According to DFT-r2SCAN, a Si dangling bond (backed by three Si, a model of the Pb1 centre) near the interface of SiO2 on Si(001) (0.6 Å into the Si from interface 2, total charge 0, reaction: Si• + H2 → Si-H + H) (remark: one path at one site in one model; the end is hardly a minimum; the products have a lower arrangement; only H's modes are counted; the same calculation in HSE06 missed its lab check) has a ΔZPE of the forward barrier for H of -0.132 eV, a forward-barrier shift from zero-point motion with deuterium of -0.093 eV, a zero-point energy correction to the reverse barrier for hydrogen of -0.023 eV, a zero-point energy correction to the reverse barrier for deuterium of -0.016 eV, a ZPE correction to the reaction energy (H) of -0.109 eV and a ΔE_ZPE (reaction, D) of -0.077 eV. At the DFT-r2SCAN level, a regular Al-O bond near the interface of Al2O3 on Ge(001) (0.9 Å into the amorphous Al2O3 from interface 1, the upper (001) face of Ge against Al2O3, total charge 0, reaction: Al-O + H2 → Al-H + H-O) (remark: one path at one site in one model; the end is hardly a minimum; only H's modes are counted, with one too many at the saddle; not checked against measurements) shows a ΔZPE of the forward barrier for H of 0.068 eV, a forward-barrier shift from zero-point motion with deuterium of 0.048 eV, a zero-point energy correction to the reverse barrier for hydrogen of -0.072 eV, a zero-point energy correction to the reverse barrier for deuterium of -0.051 eV, a ZPE correction to the reaction energy (H) of 0.140 eV and a ΔE_ZPE (reaction, D) of 0.099 eV. At the DFT-r2SCAN level, trivalent Si center back-bonded to two N atoms and one O atom near the Si(001)/Si₂N₂O interface (3.4 Å into the amorphous Si2N2O from interface 2, total charge 0, reaction: Si-H + HF → Si-F + H2) (remark: one path at one site in one model; the reactants have a lower arrangement; only H's modes are counted; not checked against measurements) shows a ΔZPE of the forward barrier for H of -0.123 eV, a forward-barrier shift from zero-point motion with deuterium of -0.087 eV, a zero-point energy correction to the reverse barrier for hydrogen of 0.060 eV, a zero-point energy correction to the reverse barrier for deuterium of 0.043 eV, a ZPE correction to the reaction energy (H) of -0.184 eV and a ΔE_ZPE (reaction, D) of -0.130 eV. At the DFT-r2SCAN level, a regular Si-Si bond near the interface of Si4O5N2 on Si(001) (0.1 Å into the amorphous Si4O5N2 from interface 2, total charge 0, reaction: among the atoms of Si-Si + H2O, a step that breaks Si-Si and O-H and forms Si-H, Si-O and Si-H) (remark: one path at one site in one model; a more direct path may be much lower; only H's modes are counted; not checked against measurements) shows a ΔZPE of the forward barrier for H of -0.191 eV, a forward-barrier shift from zero-point motion with deuterium of -0.135 eV, a zero-point energy correction to the reverse barrier for hydrogen of -0.116 eV, a zero-point energy correction to the reverse barrier for deuterium of -0.082 eV, a ZPE correction to the reaction energy (H) of -0.074 eV and a ΔE_ZPE (reaction, D) of -0.053 eV. At the DFT-r2SCAN level, an O vacancy near the interface of amorphous HfO2 on amorphous InGaZnO4 (5.7 Å into the amorphous HfO2 from interface 1, total charge +1, reaction: H in the O vacancy → the vacancy + H on a nearby anion) (remark: one path at one site in one model; an end point may not be fully relaxed; may include a change elsewhere in the stack; only H's modes are counted; not checked against measurements) shows a ΔZPE of the forward barrier for H of -0.076 eV, a forward-barrier shift from zero-point motion with deuterium of -0.054 eV, a zero-point energy correction to the reverse barrier for hydrogen of -0.193 eV, a zero-point energy correction to the reverse barrier for deuterium of -0.137 eV, a ZPE correction to the reaction energy (H) of 0.118 eV and a ΔE_ZPE (reaction, D) of 0.083 eV. At the DFT-r2SCAN level, missing O atom near the interface of amorphous SiO₂ with amorphous InGaZnO₄ (3.3 Å into the amorphous InGaZnO4 from interface 1, total charge +1, reaction: H in the O vacancy → the vacancy + H on a nearby anion) (remark: one path at one site in one model; the reactants have a lower arrangement; only H's modes are counted; not checked against measurements) shows a ΔZPE of the forward barrier for H of -0.061 eV, a forward-barrier shift from zero-point motion with deuterium of -0.043 eV, a zero-point energy correction to the reverse barrier for hydrogen of -0.188 eV, a zero-point energy correction to the reverse barrier for deuterium of -0.133 eV, a ZPE correction to the reaction energy (H) of 0.128 eV and a ΔE_ZPE (reaction, D) of 0.090 eV. According to DFT-r2SCAN, an N dangling bond (backed by two Ga and one Al) near the interface of SiO2 on the polar faces of Al0.25Ga0.75N (0.8 Å into the Al0.25Ga0.75N from interface 2, the N face, (000-1), of Al0.25Ga0.75N against SiO2, total charge +1, reaction: N-H + H on an anion → bare N + H2) (remark: one path at one site in one model; a higher saddle may be missing; only H's modes are counted; not checked against measurements) has a ΔZPE of the forward barrier for H of -0.268 eV, a forward-barrier shift from zero-point motion with deuterium of -0.190 eV, a zero-point energy correction to the reverse barrier for hydrogen of 0.033 eV, a zero-point energy correction to the reverse barrier for deuterium of 0.023 eV, a ZPE correction to the reaction energy (H) of -0.301 eV and a ΔE_ZPE (reaction, D) of -0.213 eV. According to DFT-r2SCAN, a Si dangling bond with two C back-bonds and one N back-bond near the nitridated SiO2/4H-SiC(11-20) interface (0.6 Å into the 4H-SiC from interface 1, total charge 0, reaction: Si-F + H2O → Si-OH + HF) (remark: one path at one site in one model; an end point may not be fully relaxed; the reactants have a lower arrangement; only H's modes are counted, with one too many at the saddle; not checked against measurements) has a ΔZPE of the forward barrier for H of -0.128 eV, a forward-barrier shift from zero-point motion with deuterium of -0.090 eV, a zero-point energy correction to the reverse barrier for hydrogen of -0.088 eV, a zero-point energy correction to the reverse barrier for deuterium of -0.062 eV, a ZPE correction to the reaction energy (H) of -0.040 eV and a ΔE_ZPE (reaction, D) of -0.029 eV.